Calculated properties

crystal  system  method  length of the shortest copper–copper bond [Å]  Cu-Cu bond length (max) [Å]  Cu(surface)-C(adsorbate) bond distance [Å]
pristine Cu(111)  surface Cu atom (bonded to 9 Cu, and to C of the adsorbate; level with the adsorbate-free surface's top heavy atom; one of 2 alike) beside intact adsorbed 3-hexyne, adsorbed at a surface density of 0.67 × 10¹⁴ per cm²  r2SCAN+rVV10  2.52  2.56  2.06